DFT results

formula; symmetry; method; calculated band gap [eV]; observed
YMg4Ir; Pmma, orthorhombic; r2SCAN; 0.00; -
Tl3RhO3; P21/m, monoclinic; HSE06; 0.51; -
Co3PtN; Pm-3m, cubic; HSE06; 0.00; -
GdTaO4; P2/c; HSE06; 5.67; -
Sr3Pt3Ga2; Pnma; r2SCAN; 0.00; -
Sc2RuAg; Fm-3m, cubic; r2SCAN; 0.00; -
Ru2Si; Cm, monoclinic; HSE06; 0.00; -
CaPtZn4; F-43m, cubic; HSE06; 0.14; -
Ba4CrNb3O12; Im-3m, cubic; r²SCAN+U; 0.00; -
LiRaAgAs2; I-4m2; HSE06; 0.00; -
CaAg3Fe4O12; Im-3, cubic; HSE06; 0.00; -
BaNiCrS3; Cmcm, orthorhombic; r2SCAN; 0.00; -
YZnGa; P-6m2; r2SCAN; 0.00; -
ScMg2Ge; P4/mmm; r2SCAN; 0.00; -
Ca2LaUO6; Pc, monoclinic; HSE06; 3.99; -
silver(I) oxide (Ag2O); Cmcm, orthorhombic; HSE06; 0.86; Ag2O (Pn-3m): band gap = 1.4 eV